Compound & Case & Theory & Remark & Result \\
\hline
α-cristobalite SiO2(101) with 4.9 single silanols per nm², after replacing 2.5 OH per nm² by F & 1.63 nm² cell & r2SCAN+rVV10 & - & mean net atomic charge (Bader) before modification, surface Si that gains 1 added F neighbors 3.35 e; ⟨q$_{Bader}$⟩ after modification, surface Si coordinated by 1 added F 3.37 e; d$_{bb}$(Si–O), mean over intact back bonds, before modification, surface Si bonded to 1 added F 1.618 Å; mean d(Si–O) of intact back bonds, post-modification, surface Si with 1 added F 1.610 Å \\
(101) surface of anatase TiO$_{2}$, initially clean, following adsorption of 7.8 HF nm⁻² & simulation cell with a 1.16 nm² cross-section parallel to the surface & r2SCAN+rVV10 & a rebuilt layer, which a real surface needn't reach & mean Bader charge on the unmodified surface, lifted O bonded to 2 added H -1.04 e; ⟨q$_{Bader}$⟩ after modification, lifted surface O bonded to 2 added H -1.21 e \\
hydrogen-terminated (100) surface of Si$_{0.5}$Ge$_{0.5}$ in the 2×1 reconstruction, each dimer atom singly capped, following adsorption of 3.3 oxygen atoms per square nanometer & simulation cell with a 1.23 nm² cross-section parallel to the surface & r2SCAN+rVV10 & a rebuilt layer, which a real surface needn't reach; one random arrangement of the alloy & mean net atomic charge (Bader) before modification, surface Si that gains 1 added O neighbors 0.16 e; ⟨q$_{Bader}$⟩ after modification, surface Si coordinated by 1 added O 1.06 e; average bond length d$_{avg}$ of unbroken back bonds to Ge and Si (pre-modification, surface Si that bonds to 1 added O) 2.383 Å; avg. length of intact Si–Ge/Si–Si back bonds, after modification, surface Si with 1 added O 2.365 Å \\
bare Cu(111) following oxygen adsorption, 6.1 × 10¹⁴ cm⁻² O added & simulation cell with a 0.66 nm² cross-section parallel to the surface & r2SCAN+rVV10 & - & mean net atomic charge (Bader) before modification, surface Cu that gains 1 added O neighbors -0.03 e; ⟨q$_{Bader}$⟩ after modification, surface Cu coordinated by 1 added O 0.31 e; mean interatomic distance, prior to modification, along the Cu–Cu back bonds that stay intact, for surface Cu binding 1 added O 2.513 Å; post-modification average Cu–Cu back-bond distance (unbroken bonds) at surface Cu sites with 1 added O 2.519 Å \\
surface formed by adsorbing HCl on bare MgO(100) at an areal density of 11.4 nm⁻² & simulation cell with a 1.41 nm² cross-section parallel to the surface & r2SCAN+rVV10 & a rebuilt layer, which a real surface needn't reach & mean net atomic charge (Bader) before modification, surface O that gains 1 added H neighbors -1.74 e; ⟨q$_{Bader}$⟩ after modification, surface O coordinated by 1 added H -1.50 e; d$_{bb}$(O–Mg), mean over intact back bonds, before modification, surface O bonded to 1 added H 2.104 Å; mean d(O–Mg) of intact back bonds, post-modification, surface O with 1 added H 2.097 Å \\
initially clean NiAl(110) after adsorption of 8.7 F atoms per nm² & simulation cell with a 0.92 nm² cross-section parallel to the surface & r2SCAN+rVV10 & a rebuilt layer, which a real surface needn't reach & mean Bader charge on the unmodified surface, lifted Al bonded to 2 added F 2.00 e; ⟨q$_{Bader}$⟩ after modification, lifted surface Al bonded to 2 added F 2.12 e; average length of the intact Al–Ni back bonds before surface modification (lifted surface Al bonded to 2 added F) 2.381 Å; avg. Al–Ni backbond length, post-modification (intact bonds only, raised surface Al with 2 added F attached) 2.323 Å \\
wurtzite ZnO(0001), hydroxylated at 5.6 bridging OH per nm², with Cl substituted for 3.7 OH per nm² & simulation cell with a 1.08 nm² cross-section parallel to the surface & r2SCAN+rVV10 & the polar slab has an unscreened field & mean net atomic charge (Bader) before modification, surface Zn that gains 1 added Cl neighbors 1.30 e; ⟨q$_{Bader}$⟩ after modification, surface Zn coordinated by 1 added Cl 1.28 e; d$_{bb}$(Zn–O), mean over intact back bonds, before modification, surface Zn bonded to 1 added Cl 1.980 Å; mean d(Zn–O) of intact back bonds, post-modification, surface Zn with 1 added Cl 1.979 Å \\
originally bare (0001) face of alpha-Al$_{2}$O$_{3}$ after uptake of 0.7 HBr molecules per square nanometer & simulation cell with a 1.37 nm² cross-section parallel to the surface & r2SCAN+rVV10 & - & mean net atomic charge (Bader) before modification, surface O that gains 1 added H neighbors -1.71 e; ⟨q$_{Bader}$⟩ after modification, surface O coordinated by 1 added H -1.52 e; d$_{bb}$(O–Al), mean over intact back bonds, before modification, surface O bonded to 1 added H 1.791 Å; mean d(O–Al) of intact back bonds, post-modification, surface O with 1 added H 1.953 Å \\